DFT results

According to HSE06@PBE, a GaAl2P2As(010) slab [Imm2, #44] (11.8 Å film) has an ionization potential (IP) of 5.74 eV.
At the optB88-vdW level, a Si2CN4(100) slab [Aea2, #41] (8.3 Å film) shows an ionization potential (IP) of 6.66 eV.
At the HSE06@PBE level, the (11-20) surface of In3AlP4 [P3m1] (4.1 Å film) shows an ionization potential (IP) of 6.14 eV.
According to DFT-LDA, a free-standing 2D crystal of α-MoCl3 (2 layers) has an ionization potential (IP) of 5.35 eV.
At the BLYP level, the (010) surface of Ta2O5 [Cmmm] (13.0 Å film) shows an ionization potential (IP) of 5.13 eV.
According to PBE+D3(BJ), a free-standing 2D crystal of Al2SeS [R3m, #160] (2 layers) (remark: doubtful) has an ionization potential (IP) of 5.73 eV.
At the GGA-PBEsol level, a neutral Te vacancy (next to 3 Sb and 3 Sn) in a sheet of SnBiSbTe4 (28-atom cell) shows an ionization potential (IP) of 4.38 eV.
At the DFT-LDA level, a free-standing 2D crystal of Hf2ZrSe6 [P-31m, #162] (3 layers) shows an ionization potential (IP) of 5.69 eV.
At the r²SCAN level, a Ge5Si(010) slab [Imm2, #44] (18.2 Å film, hydrogen-capped) shows an ionization potential (IP) of 4.52 eV.
According to GGA-PBEsol, a (0001) thin film of SiO2 (about 7 Å thick, with Se for the outermost O) has an ionization potential (IP) of 6.46 eV.
According to SCAN, a MgC2(001) slab [I4/mmm, #139] (8.4 Å film) has an ionization potential (IP) of 7.12 eV.
Experimentally, GaSe (phase not stated) has an ionisation energy of 5.4 eV. According to HSE, a free-standing 2D crystal of 2H beta-GaSe (2 layers) has an ionization potential (IP) of 5.93 eV.
At the HSE06@PBE level, a free-standing 2D crystal of SnSSe [P-3m1, #164] (2 layers) (remark: doubtful) shows an ionization potential (IP) of 6.82 eV.
According to GGA-PBE, a CuPt-ordered InGaSb2(11-20) slab (6.8 Å film) has an ionization potential (IP) of 4.62 eV.
According to vdW-DF-cx, the (100) surface of SnSiO4 [P-421m] (8.9 Å film) has an ionization potential (IP) of 7.79 eV.
According to r²SCAN+D3(BJ), a free-standing 2D crystal of WSSe [Cm, #8] (2 layers) has an ionization potential (IP) of 5.22 eV.
At the GGA-PBEsol level, a (10-10) film of Sc2AlN3 (about 8 Å thick ({211} on the underlying cubic axes), with Y for the outermost Sc) shows an ionization potential (IP) of 2.84 eV.
At the GGA-PBEsol level, a BaHfN2(11-20) slab [R3m, #160] (5.5 Å film) shows an ionization potential (IP) of 2.81 eV.
At the AM05 level, a free-standing 2D crystal of GeC [P-6m2, #187] (2 layers) (remark: doubtful) shows an ionization potential (IP) of 4.52 eV.
At the r²SCAN+rVV10 level, a xenotime YPO4(110) slab (7.3 Å film) shows an ionization potential (IP) of 7.61 eV.
According to HSE03, a γ-TeO2(010) slab (7.7 Å film) has an ionization potential (IP) of 6.63 eV.
At the GGA-PBEsol level, the (11-20) surface of Na3LiS4 [P-6m2] (8.6 Å film) shows an ionization potential (IP) of 4.14 eV.
At the vdW-DF2 level, a free-standing 2D crystal of WMoTe4 [Pmma, #51] (1 layer) shows an ionization potential (IP) of 5.10 eV.
Measurements on CdSe (P63mc) find an ionisation energy of 6.65 eV. According to HSE, a (10-10) slab of cadmoselite (CdSe) (7.5 Å film) has an ionization potential (IP) of 6.22 eV.